First-principles data

Crystal, Space group, Case, Functional, Atomic volume [Å³/atom]
Hf3Nb2O10, I4/mmm, +2.4% biaxial strain in the (001) plane, DFT (r2SCAN), 11
CN3Nb2Ti2, Cmmm, -0.75% uniaxial strain along [001], TPSS, 10
GaGeV6, Pm-3, -1% biaxial strain in the (001) plane, MACE-MPA-0 (machine-learned potential), 13
FeCo3, Pmmm, -2% uniaxial strain along [010], DFT-PBEsol, 11